We ran r2SCAN with spin–orbit coupling on electrons in CaSn5Se6 in C2/m (remark: The undoped crystal's own electrons and holes change the coefficient by 10 μV/K or more up to 10¹⁹ per cm³ at 600 K and up to 10¹⁹ at 900 K, and the second set's often at heavier doping and lower temperature too. Those values hang on the gap, and on giving electrons and holes the same relaxation time. r2SCAN usually makes a gap too narrow. HSE06 gives these bands a gap of 0.35 eV) and found that its maximum PF/τ at 300 K with a Seebeck coefficient of at least 100 μV/K in magnitude is 7.3 ×10¹⁰ W/(m K² s).

When holes in SrSbF5 in Pbcm is calculated with HSE06 with spin–orbit coupling, the max. power factor/τ (T = 300 K) is 6.4 ×10¹⁰ W/(m K² s), the max. power factor/τ (T = 600 K) is 13 ×10¹⁰ W/(m K² s) and the max. power factor/τ (T = 900 K) is 18 ×10¹⁰ W/(m K² s).

When electrons in CuRhS2 in R-3m is calculated with r2SCAN with spin–orbit coupling (remark: The undoped crystal's own electrons and holes change the coefficient by 10 μV/K or more up to 10¹⁹ per cm³ at 900 K, and the second set's often at heavier doping and lower temperature too. Those values hang on the gap, and on giving electrons and holes the same relaxation time. r2SCAN usually makes a gap too narrow. HSE06 gives these bands a gap of 1.65 eV), the maximum PF/τ at 600 K with a Seebeck coefficient of at least 100 μV/K in magnitude is 46 ×10¹⁰ W/(m K² s).

We ran HSE06 with spin–orbit coupling on electrons in rock-salt RbF and found that its max. power factor/τ (T = 300 K) is 2.9 ×10¹⁰ W/(m K² s), its max. power factor/τ (T = 600 K) is 8.1 ×10¹⁰ W/(m K² s) and its max. power factor/τ (T = 900 K) is 15 ×10¹⁰ W/(m K² s).

We ran r2SCAN with spin–orbit coupling on electrons in stannite Cu2HgSnSe4 in I-42m (remark: The undoped crystal's own electrons and holes change the coefficient by 10 μV/K or more up to 10¹⁸ per cm³ at 300 K, up to 10¹⁹ at 600 K and up to 10²⁰ at 900 K, and the second set's often at heavier doping and lower temperature too. Those values hang on the gap, and on giving electrons and holes the same relaxation time. r2SCAN can close a real gap) and found that its maximum PF/τ at 600 K with a Seebeck coefficient of at least 100 μV/K in magnitude is 12 ×10¹⁰ W/(m K² s).

We ran HSE06 with spin–orbit coupling on holes in Cs4Sb2O5 in Cm and found that its max. power factor/τ (T = 300 K) is 8.5 ×10¹⁰ W/(m K² s), its max. power factor/τ (T = 600 K) is 10 ×10¹⁰ W/(m K² s) and its max. power factor/τ (T = 900 K) is 9.1 ×10¹⁰ W/(m K² s).

When holes in ThNBr in P4/nmm is calculated with HSE06 with spin–orbit coupling, the max. power factor/τ (T = 300 K) is 36 ×10¹⁰ W/(m K² s), the max. power factor/τ (T = 600 K) is 69 ×10¹⁰ W/(m K² s) and the max. power factor/τ (T = 900 K) is 84 ×10¹⁰ W/(m K² s).

When holes in La4N2Te2S in C2/m is calculated with r2SCAN with spin–orbit coupling (remark: The undoped crystal's own electrons and holes change the coefficient by 10 μV/K or more up to 10¹⁹ per cm³ at 900 K, and the second set's often at heavier doping and lower temperature too. Those values hang on the gap, and on giving electrons and holes the same relaxation time. r2SCAN usually makes a gap too narrow. HSE06 gives these bands a gap of 1.10 eV), the max. power factor/τ (T = 300 K) is 5.1 ×10¹⁰ W/(m K² s), the max. power factor/τ (T = 600 K) is 16 ×10¹⁰ W/(m K² s) and the max. power factor/τ (T = 900 K) is 25 ×10¹⁰ W/(m K² s).